According to r2SCAN, the δ-AuSn(10-11) surface has a surface energy per unit area of 0.65 J/m2. According to r2SCAN, the (100) surface of GaPSe2S2 (P21/c) has a surface energy per unit area of 0.04 J/m2. According to r2SCAN+rVV10, Ca2(O2)F2 (C2/m) has a G of 46 GPa and an elastic modulus (E) of 118 GPa. At the r2SCAN level, Ti4Cr2Ge5 (Ibam) shows a density ρ of 6.57 g/cc, a formation energy with respect to competing phases of -9 meV per atom, an E_coh of 4.59 eV per atom and a DOS at the Fermi level of 0.59 per eV per atom. At the r2SCAN level, Ca3LaNi2 (C2/m) shows a mean atomic volume of 29.1 A^3/atom. According to diffusion Monte Carlo on cohesion (with LDA's fixed nodes), LiScSiO4 (Pnma) has an atomisation energy per atom calculated with diffusion QMC of 6.33 eV per atom. According to r2SCAN, TiSe (P-6m2) has a formation energy of -1.28 eV per atom. Experimentally, TiSe (phase not stated) has a formation enthalpy of -222 kJ/mol (298.15 K, provisional value, uncertainty 42 kJ/mol, phase homogeneity range uncertain, calorimetry). At the r2SCAN+DMFT at 600 K level, zircon-type LuCrO4 (double counting: following, kelvin: 600) shows a minimum of the magnetic-ion character at the VBM and at the CBM (DMFT, 0 if gapless or if the gap is set by a wide band) of 0.00 %.